First-principles data

Crystal & Symmetry & Theory & Result \\
\hline
ScZr2Bi & Cmcm & r2SCAN meta-GGA & interband ε_2 at 3 eV 16; interband ε_2 at 5 eV 10 \\
hexagonal vanadium disilicide & - & r2SCAN meta-GGA & interband ε_2 at 3 eV 14; interband ε_2 at 5 eV 27 \\
Ca-Cu-Ga-Sn compound Ca3CuGa3Sn2 & #189 & r2SCAN meta-GGA & interband ε_2 at 3 eV 10; interband ε_2 at 5 eV 5.1 \\
ordered PtSb0.75As0.25 & #187 & r2SCAN meta-GGA & interband ε_2 at 0.5 eV 89; interband ε_2 at 0.75 eV 56; interband ε_2 at 1 eV 43; interband ε_2 at 1.25 eV 38; interband ε_2 at 1.5 eV 32; interband ε_2 at 2 eV 16 \\
BaIrIn4 & Pmma & r2SCAN meta-GGA & interband ε_2 at 0.5 eV 20; interband ε_2 at 0.75 eV 19; interband ε_2 at 1 eV 22; interband ε_2 at 1.25 eV 29; interband ε_2 at 1.5 eV 36; interband ε_2 at 2 eV 27 \\
Y-Mg-Zn compound Y3Mg2Zn2 & #12 & r2SCAN meta-GGA & interband ε_2 at 0.5 eV 61; interband ε_2 at 0.75 eV 31; interband ε_2 at 1 eV 23; interband ε_2 at 1.25 eV 20; interband ε_2 at 1.5 eV 20; interband ε_2 at 2 eV 15 \\
LaCuAu3 & Cmcm & r2SCAN meta-GGA & interband ε_2 at 3 eV 11; interband ε_2 at 5 eV 6.9 \\
Pd6GaSn & P4/mmm & r2SCAN meta-GGA & interband ε_2 at 3 eV 13; interband ε_2 at 5 eV 5.0 \\
copper titanium sulfide Cu2TiS4 & #74 & r2SCAN meta-GGA & interband ε_2 at 0.5 eV 30; interband ε_2 at 0.75 eV 30; interband ε_2 at 1 eV 34; interband ε_2 at 1.25 eV 21; interband ε_2 at 1.5 eV 12; interband ε_2 at 2 eV 12 \\
YAgAu & P4/nmm & r2SCAN meta-GGA & interband ε_2 at 3 eV 10; interband ε_2 at 5 eV 7.2 \\
Ca-Zn-Ga compound Ca3Zn2Ga9 & #71 & r2SCAN meta-GGA & interband ε_2 at 0.5 eV 93; interband ε_2 at 0.75 eV 53; interband ε_2 at 1 eV 38; interband ε_2 at 1.25 eV 26; interband ε_2 at 1.5 eV 25; interband ε_2 at 2 eV 31 \\
BaInSn4 & F-43m & r2SCAN meta-GGA & interband ε_2 at 0.5 eV 177; interband ε_2 at 0.75 eV 147; interband ε_2 at 1 eV 66; interband ε_2 at 1.25 eV 55; interband ε_2 at 1.5 eV 36; interband ε_2 at 2 eV 22 \\
Hf-Pd-In compound HfPd12In3 & #123 & r2SCAN meta-GGA & interband ε_2 at 0.5 eV 63; interband ε_2 at 0.75 eV 39; interband ε_2 at 1 eV 24; interband ε_2 at 1.25 eV 22; interband ε_2 at 1.5 eV 28; interband ε_2 at 2 eV 35 \\
La-Rh-In compound La6Rh2In & #12 & r2SCAN meta-GGA & interband ε_2 at 0.5 eV 68; interband ε_2 at 0.75 eV 61; interband ε_2 at 1 eV 47; interband ε_2 at 1.25 eV 32; interband ε_2 at 1.5 eV 25; interband ε_2 at 2 eV 21 \\
Zr-Ti-Cu compound ZrTi2Cu & #123 & r2SCAN meta-GGA & interband ε_2 at 0.5 eV 86; interband ε_2 at 0.75 eV 77; interband ε_2 at 1 eV 53; interband ε_2 at 1.25 eV 38; interband ε_2 at 1.5 eV 28; interband ε_2 at 2 eV 21 \\
Ag4FS2 & #63 & r2SCAN meta-GGA & interband ε_2 at 0.5 eV 0.79; interband ε_2 at 0.75 eV 8.0; interband ε_2 at 1 eV 5.4; interband ε_2 at 1.25 eV 5.0; interband ε_2 at 1.5 eV 8.6; interband ε_2 at 2 eV 1.5 \\
Nb3Ni & Cmmm & r2SCAN meta-GGA & interband ε_2 at 3 eV 18; interband ε_2 at 5 eV 14 \\
La-Rh-Ag compound La8RhAg2 & #12 & r2SCAN meta-GGA & interband ε_2 at 0.5 eV 88; interband ε_2 at 0.75 eV 64; interband ε_2 at 1 eV 49; interband ε_2 at 1.25 eV 41; interband ε_2 at 1.5 eV 35; interband ε_2 at 2 eV 20 \\
Ru-Rh compound Ru4Rh5 & #139 & r2SCAN meta-GGA & interband ε_2 at 3 eV 20; interband ε_2 at 5 eV 4.1 \\
Ba-Mg-Pt-Ag compound BaMgPtAg & #160 & r2SCAN meta-GGA & interband ε_2 at 0.5 eV 40; interband ε_2 at 0.75 eV 42; interband ε_2 at 1 eV 26; interband ε_2 at 1.25 eV 21; interband ε_2 at 1.5 eV 17; interband ε_2 at 2 eV 11 \\
As3Cu4SbSr2 & #115 & r2SCAN meta-GGA & interband ε_2 at 3 eV 15; interband ε_2 at 5 eV 7.8 \\
calcium rhodium germanide Ca3Rh4Ge4 & #71 & r2SCAN meta-GGA & interband ε_2 at 3 eV 8.6; interband ε_2 at 5 eV 4.7 \\
niobium copper carbide Nb3Cu3C & #227 & r2SCAN meta-GGA & interband ε_2 at 3 eV 17; interband ε_2 at 5 eV 9.5 \\
zirconium titanium gold oxide Zr2TiAuO & #123 & r2SCAN meta-GGA & interband ε_2 at 0.5 eV 64; interband ε_2 at 0.75 eV 44; interband ε_2 at 1 eV 34; interband ε_2 at 1.25 eV 28; interband ε_2 at 1.5 eV 25; interband ε_2 at 2 eV 20 \\
Fe-Ni-Rh compound FeNiRh & #44 & r2SCAN meta-GGA & interband ε_2 at 0.5 eV 32; interband ε_2 at 0.75 eV 36; interband ε_2 at 1 eV 42; interband ε_2 at 1.25 eV 37; interband ε_2 at 1.5 eV 40; interband ε_2 at 2 eV 27 \\
V-W compound V5W3 & #65 & r2SCAN meta-GGA & interband ε_2 at 0.5 eV 46; interband ε_2 at 0.75 eV 25; interband ε_2 at 1 eV 20; interband ε_2 at 1.25 eV 22; interband ε_2 at 1.5 eV 25; interband ε_2 at 2 eV 24 \\
lanthanum zinc tin hydride LaZnSnH & #129 & r2SCAN meta-GGA & interband ε_2 at 3 eV 20; interband ε_2 at 5 eV 6.2 \\
calcium tin oxide Ca7Sn3O2 & #65 & r2SCAN meta-GGA & interband ε_2 at 3 eV 6.7; interband ε_2 at 5 eV 5.6 \\
Ca-Pd-Ga-Al compound CaPdGa2Al & #44 & r2SCAN meta-GGA & interband ε_2 at 0.5 eV 30; interband ε_2 at 0.75 eV 29; interband ε_2 at 1 eV 23; interband ε_2 at 1.25 eV 26; interband ε_2 at 1.5 eV 23; interband ε_2 at 2 eV 20 \\
SrRh3Ge2 & P6/mmm & r2SCAN meta-GGA & interband ε_2 at 3 eV 8.2; interband ε_2 at 5 eV 6.6 \\
zirconium vanadium carbide ZrV3C & #62 & r2SCAN meta-GGA & interband ε_2 at 0.5 eV 79; interband ε_2 at 0.75 eV 49; interband ε_2 at 1 eV 36; interband ε_2 at 1.25 eV 31; interband ε_2 at 1.5 eV 28; interband ε_2 at 2 eV 23 \\
Sc-Pd-Ga compound Sc3PdGa3 & #12 & r2SCAN meta-GGA & interband ε_2 at 3 eV 9.3; interband ε_2 at 5 eV 10 \\